Simulation summary

Task: estimate the PBEsol on HSE06 geometries result for a La dopant on a Hf site neighboring a C dopant on an O site in ordered Hf<sub>0.5</sub>Zr<sub>0.5</sub>O<sub>2</sub> (space group No. 7) (polar orthorhombic phase, Hf and Zr in alternate (001) planes, charge 0, spin 1/2, on the O site with 2 Hf and 2 Zr at a mean 2.19 Å, about C1 symmetry, nucleus: Zr with 6 O at 2.05 to 2.18 Å and 1 C at 2.59 Å, 2.59 Å from the atom with the most spin) (remark: this charge is never the stable one; the isotropic part is numerically unsure by about 3 MHz; the isotropic part lacks core polarization).
Answer: isotropic hyperfine parameter a for zirconium-91 -28.4 MHz

Task: estimate the HSE06 on r²SCAN geometries result for an O atom (bonded to 2 Ga and 1 Zn; 3.42 Å from the defect) at an O vacancy (charge +2; the missing O was bonded to 2 Ga and 1 Zn; nearest metals Ga at 2.7 Å, Ga at 3.2 Å, Ga at 3.3 Å, Zn at 3.4 Å and Ga at 3.5 Å) in amorphous GaZnO_x (Ga/Zn = 1/1) (remark: such values missed their lab check; a learned potential made the glass; includes a lasting rearrangement of the glass).
Answer: ¹⁷O quadrupole coupling C_Q (eQV_zz/h) 4.18 MHz